DFT results

trigonal CsCu₃S₂ (P-3m1, No. 164), -1.5% uniaxial strain along [1-100] by PBE+D3+SOC -> mean electron mass 0.49 electron masses
trigonal Mg₂PI (P3m1, No. 156) by rSCAN -> mean electron mass 0.23 electron masses
tetragonal Ba₂SnTiO₆ (P4/mmm, No. 123), +1% biaxial strain in the (110) plane, other dimensions held by DFT (PBE) -> mean electron mass 0.28 electron masses
trigonal ordered Sn₀.₇₅Si₀.₂₅Se₂ (P-3m1, No. 164) by LAK -> mean electron mass 0.40 electron masses
cadmoselite (CdSe) by DFT (PBEsol) -> mean electron mass 0.05 electron masses [observed: electron mass = 0.13 m_e (wurtzite, 300 K)]
Ga2AlAs3 (P3m1), -2.25% biaxial strain in the (0001) plane by RPBE+D3(BJ) -> mean electron mass 0.07 electron masses
tetragonal ordered Hf₀.₅Ti₀.₅O₂ (I4₁md, No. 109) by DFT (PBE) (remark: doubtful) -> mean electron mass 1.39 electron masses
monoclinic LuScGaAlO₆ (Cm, No. 8) by DFT (PBE) -> mean electron mass 0.42 electron masses
monoclinic TaNbO₅ (P2₁/m, No. 11), -0.8% biaxial strain in the (001) plane by DFT (PBE) -> mean electron mass 0.60 electron masses
tetragonal Li₆O₂ClBr (P4/mmm, No. 123), -1% biaxial strain in the (001) plane by TPSS -> mean electron mass 0.43 electron masses
Rb2MoO4 (Fd-3m) by r2SCAN meta-GGA (remark: doubtful) -> mean electron mass 3.61 electron masses
monoclinic Rb₃Ge₃Br₂ClI₆ (Cm, No. 8), -0.75% biaxial strain in the (001) plane by DFT (PBE) -> mean electron mass 0.08 electron masses